We ran HSE06 on monoclinic gold silver telluride (AuAg2Te2) in #12 (-2.4% biaxial strain in the (010) plane) and found that its density of states within about 0.2 eV of the Fermi level is 0.125 states/eV per atom. We ran WC on monoclinic ruthenium palladium germanide (RuPd3Ge4) in #6 (+1% biaxial strain in the (001) plane) and found that its density of states within about 0.2 eV of the Fermi level is 0.384 states/eV per atom. When CoNiSi2 in P21 (+3.6% biaxial strain in the (010) plane, other dimensions held) is calculated with r2SCAN (remark: doubtful: the average over energy may be far from the value at the Fermi level itself, and can even change the other way), the density of states within about 0.2 eV of the Fermi level is 0.414 states/eV per atom. When hexagonal trimanganese silicide in #194 (on the lattice of Mn3Ge) is calculated with HISS, the density of states within about 0.2 eV of the Fermi level is 0.370 states/eV per atom, the spin polarisation near the Fermi level is -32.62 % and the largest spin moment on one atom is 3.623 μB. Experiment gives unstrained Mn3Si (D0_3, Fm-3m) an ordered moment of 0.19 μB (for Mn, 4.2 K, B/D sites). When monoclinic lanthanum ruthenium lead silicide (LaRuPbSi) in #11 is calculated with optB88-vdW, the density of states within about 0.2 eV of the Fermi level is 0.410 states/eV per atom. When rhombohedral In3GaBSb5 in #160 (-1% uniaxial strain along [0001]) is calculated with PBEsol, the density of states within about 0.2 eV of the Fermi level is 0.091 states/eV per atom, the energy relative to the unstrained cell is 0.870 meV/atom and the uniaxial stress, positive in tension is -0.893 GPa. When monoclinic WSnSSe3 in #8 is calculated with r2SCAN+rVV10, the density of states within about 0.2 eV of the Fermi level is 0.255 states/eV per atom. When tetragonal intermetallic Pt3AuCd4 in #123 is calculated with BEEF-vdW, the density of states within about 0.2 eV of the Fermi level is 0.274 states/eV per atom. When tetragonal ordered Ta0.5Nb0.5Au4 in #83 is calculated with r2SCAN+SOC, the density of states within about 0.2 eV of the Fermi level is 0.718 states/eV per atom. We ran r2SCAN on tetragonal intermetallic MnFePtNi in #99 (remark: not the ground state) and found that its density of states within about 0.2 eV of the Fermi level is 0.823 states/eV per atom, its mean Fermi velocity is 2.977 10⁵ m/s, its spin polarisation near the Fermi level is -64.24 % and its largest spin moment on one atom is 3.984 μB. We ran GW (G0W0 from PBEsol) on Mn2CoSn in F-43m (at 20 GPa) (remark: doubtful: the cells may be in different spin or electronic states, so their differences needn't come from the stated change) and found that its density of states within about 0.2 eV of the Fermi level is 0.944 states/eV per atom and its spin polarisation near the Fermi level is 95.99 %. We ran AM05 on monoclinic lanthanum zinc silicide (LaZnSi2) in #11 and found that its density of states within about 0.2 eV of the Fermi level is 0.363 states/eV per atom. When hexagonal intermetallic Hf6NiGa2 in #189 (-1% uniaxial strain along [0001]) is calculated with SOGGA, the density of states within about 0.2 eV of the Fermi level is 1.001 states/eV per atom and the uniaxial stress, positive in tension is -1.720 GPa. We ran MVS on GdNi2P2 in I4/mmm and found that its density of states within about 0.2 eV of the Fermi level is 0.315 states/eV per atom, its spin polarisation near the Fermi level is 2.32 % and its largest spin moment on one atom is 6.773 μB. When hexagonal zinc selenide in #194 is calculated with LDA, the density of states within about 0.2 eV of the Fermi level is 0.172 states/eV per atom and the mean Fermi velocity is 3.625 10⁵ m/s. We ran HSE06 on AgSbTe2 in R-3m and found that its density of states within about 0.2 eV of the Fermi level is 0.106 states/eV per atom and its energy relative to the Cmmm structure is -82.42 meV/atom. When tetragonal intermetallic Hf8V in #139 is calculated with SG4, the density of states within about 0.2 eV of the Fermi level is 1.499 states/eV per atom. We ran TPSS on hexagonal niobium monotelluride in #194 (+1% biaxial strain in the (11-20) plane) and found that its density of states within about 0.2 eV of the Fermi level is 0.496 states/eV per atom and its mean Fermi velocity is 3.813 10⁵ m/s. We ran MS-PBEl on NbPt5Pd2 in I4/mmm and found that its density of states within about 0.2 eV of the Fermi level is 0.953 states/eV per atom. When hexagonal ruthenium boride (Ru2B3) in #194 (at 5 GPa) is calculated with vdW-DF-cx, the density of states within about 0.2 eV of the Fermi level is 0.203 states/eV per atom. When rhombohedral phosphorus is calculated with HSE06+D3(BJ), the density of states within about 0.2 eV of the Fermi level is 0.112 states/eV per atom. We ran r2SCAN on hexagonal intermetallic SrCd3Ga2 in #191 and found that its density of states within about 0.2 eV of the Fermi level is 0.318 states/eV per atom. We ran BEEF-vdW on MoSi2-type Ti2Pd in #139 (+2.25% shear strain between [100] and [001]) and found that its density of states within about 0.2 eV of the Fermi level is 0.696 states/eV per atom, its mean Fermi velocity is 3.832 10⁵ m/s, its energy relative to the unstrained cell is 2.099 meV/atom and its shear stress is 1.882 GPa. When monoclinic InGa3N3Sb in #8 (-2.4% biaxial strain in the (001) plane) is calculated with PBEsol, the density of states within about 0.2 eV of the Fermi level is 0.188 states/eV per atom and the mean in-plane stress, positive in tension is -2.030 GPa.